At the DFT-HSE06 level, interstitial oxygen near the Si2N2O/Si(001) heterointerface (4.4 Å inside a-Si2N2O from interface 1, Si coordination number 2 (q = 0) and 3 (q = -2)) (remark: one site in one model; a metastable level; not converged with the cell's size; this method missed its lab check) shows an optical (vertical) transition level ε_opt(-1→-2) above the valence band edge of Si of 1.45 eV, a structural relaxation energy after vertical charging, q = -1 to q = -2 of 1.10 eV and a 1D configuration coordinate offset ΔQ, charge states -1/-2 of 2.0 amu^½ Å. At the DFT-HSE06 level, Sb on Si's site near the interface of Si4O5N2 on Si(001) (1.2 Å into the amorphous Si4O5N2 from interface 2, at a site bonded to 1 N + 3 O) (remark: one site in one model; not converged with the cell's size; this method missed its lab check) shows an optical (vertical) transition level ε_opt(+1→0) above the valence band edge of Si of 1.21 eV, a structural relaxation energy after vertical charging, q = +1 to q = 0 of 0.36 eV, an optical (vertical) transition level ε_opt(0→+1) above the valence band edge of Si of 0.35 eV, a structural relaxation energy after vertical charging, q = 0 to q = +1 of 0.50 eV and a 1D configuration coordinate offset ΔQ, charge states +1/0 of 3.6 amu^½ Å. At the DFT-HSE06 level, a Si vacancy defect near the (111) Si/SiO2 interface (0.9 Å from interface 1 into the Si, bonds to 1 O and 3 Si) (remark: one site in one model; includes a wider rearrangement of the stack; the carrier is trapped on other atoms nearby; its rebonding leaves an atom further out short of a bond; a broken-symmetry spin state; this method missed its lab check) shows an optical (vertical) transition level ε_opt(0→-1) above the valence band edge of Si of 1.15 eV, a structural relaxation energy after vertical charging, q = 0 to q = -1 of 0.21 eV, an optical (vertical) transition level ε_opt(-1→0) above the valence band edge of Si of 0.75 eV, a structural relaxation energy after vertical charging, q = -1 to q = 0 of 0.19 eV and a 1D configuration coordinate offset ΔQ, charge states 0/-1 of 2.2 amu^½ Å. At the DFT-HSE06 level, a Si vacancy near the interface of HfO2/SiO2 on Si(110) (0.6 Å into the Si from interface 4, the lower (110) face of Si against SiO2, at a site bonded to 1 O + 3 Si) (remark: one site in one model; one charge is only metastable; the defect moves or rebonds away from this site; includes a wider rearrangement of the stack; not converged with the cell's size; this method missed its lab check; includes rebonding) shows an optical (vertical) transition level ε_opt(-2→-1) above the valence band edge of Si of 0.80 eV, a structural relaxation energy after vertical charging, q = -2 to q = -1 of 0.34 eV and a 1D configuration coordinate offset ΔQ, charge states -1/-2 of 16.2 amu^½ Å.